Computed values

| compound | symmetry | theory | mean onsite force constant of the silver atoms [N/m] | mean onsite force constant of the phosphorus atoms [N/m] | mean onsite force constant of the selenium atoms [N/m] |
|---|---|---|---|---|---|
| Ag2PSe4 | Cmcm, #63 | r2SCAN | 40 | 233 | 100 |